Computed values

| crystal | symmetry | functional | hole mass (harmonic mean over directions) [m_e] |
|---|---|---|---|
| ordered Rb₀.₅Na₀.₅PbSb | P3m1 | r²SCAN | 0.307 |